First-principles data

Compound	Case	Theory	Nearest nonbonded approach of adsorbate O to surface Si [Å]	Largest Δr(N–O) upon adsorption [Å]	Largest change in nitrogen-nitrogen bond length on adsorption [Å]
N2O adsorbed on an α-cristobalite SiO2(101) slab carrying 4.9 F per nm²	coverage 0.61 per nm², intact	r2SCAN+rVV10	3.37	0.004	-0.002